LC-ωPBE-D3(BJ)/SMD//B3LYP-D4 run on Si–N bond cleavage by H₃PO₄ together with H₃O⁺ in the silicon nitride cluster model Si(NH₂)(OH)₂-NHSiH₃ in aqueous solution, with 3 extra water molecules treated explicitly, 1 mol L⁻¹ preassembled etchant, via an associative pathway (remark: this method missed its lab check) finished: Gibbs energy of the product complex relative to the separated reactants (25 °C) = -67.1 kJ/mol
ωB97M-V/SMD//B3LYP-D4 run on H₂F₃⁻-induced Si–O bond scission in Si(CH₃)(OH)₂–OSiH₃ (low-k OSG cluster model) in aqueous solution, associative attack at 1 molar etchant, with 3 more water molecules included explicitly (remark: this method missed its lab check) finished: Gibbs energy of the product complex relative to the separated reactants (25 °C) = 11.1 kJ/mol
ωB97M-V/C-PCM//B3LYP-D4 run on attack of aqueous F⁻, accompanied by NH₄⁺, on SiGe (modeled by the SiH₃-GeH₃ cluster) with rupture of the Si–Ge bond, with 3 extra water molecules treated explicitly, 1 mol L⁻¹ preassembled etchant, via an associative pathway (remark: this method missed its lab check) finished: Gibbs energy of the product complex relative to the separated reactants (25 °C) = -23.6 kJ/mol
ωB97M-V/C-PCM//B3LYP-D4 run on the aqueous cleavage of the Y-O bond of Y(OH)2(H2O)-OY(OH)2(H2O) (a cluster model of Y2O3) by HF, 3 further explicit waters, etchant at 1 mol/L, a path on which the metal first binds the new group (remark: this method missed its lab check; includes the metal's uptake of water; the metal may hold too few waters; forms with a further bridge, which can be much lower, were left out) finished: Gibbs energy of the product complex relative to the separated reactants (25 °C) = -137.9 kJ/mol